Q: What does hybrid DFT (HSE06) give for BeO3Se [Pbca, orthorhombic]?
A: The calculated band gap E_g is 6.18 eV.

Q: What does r2SCAN+rVV10 give for Tl2BiInI6 (thallium bismuth indium iodide) [R3, rhombohedral]?
A: The calculated band gap E_g is 1.15 eV.

Q: What does hybrid DFT (HSE06) give for Ag2Br2F [Pnma, orthorhombic]?
A: The calculated band gap E_g is 0.00 eV.

Task: estimate the hybrid DFT (HSE06) result for ScSbO4 [I41md].
Answer: calculated band gap E_g 3.03 eV

Q: What does r2SCAN+U give for LiLa4Mn3O12 [P-1]?
A: The calculated band gap E_g is 0.00 eV.

Q: What does DFT (r2SCAN) give for the Sc-Ag-Zn compound Sc4AgZn3 [R-3m, rhombohedral]?
A: The calculated band gap E_g is 0.00 eV.

Q: What does DFT (r2SCAN) give for CaYPt [P-62m]?
A: The calculated band gap E_g is 0.00 eV.

Task: estimate the DFT (r2SCAN) result for CaGaGe [P63/mmc].
Answer: calculated band gap E_g 0.00 eV